Computed values

wurtzstannite CdCu₂GeS₄ by r²SCAN -> lattice thermal conductivity along the a axis at room temperature from the Boltzmann transport equation with r2SCAN 4.86 W/(m K), κ_lat,b (300 K, BTE, r2SCAN) 3.77 W/(m K), c-axis lattice thermal conductivity at room temperature from the Boltzmann transport equation with r2SCAN 4.74 W/(m K), MFP below which phonons contribute 50% of κ_lat at room temperature (r²SCAN, BTE) 146.7 nm, average LTC at room temperature excluding isotope scattering, from r2SCAN Boltzmann transport calculations 4.52 W/(m K), Γ_4ph/Γ_total of heat-carrying phonons at room temperature (r2SCAN, BTE) 15.6 %
pyrite-type CdSe₂ (space group Pa3̄) by r2SCAN+rVV10 -> lattice thermal conductivity along the a axis at room temperature from the Boltzmann transport equation with r2SCAN 1.71 W/(m K), κ_lat,b (300 K, BTE, r2SCAN) 1.71 W/(m K), c-axis lattice thermal conductivity at room temperature from the Boltzmann transport equation with r2SCAN 1.71 W/(m K), MFP below which phonons contribute 50% of κ_lat at room temperature (r²SCAN, BTE) 25.3 nm, average LTC at room temperature excluding isotope scattering, from r2SCAN Boltzmann transport calculations 1.71 W/(m K), Γ_4ph/Γ_total of heat-carrying phonons at room temperature (r2SCAN, BTE) 11.0 %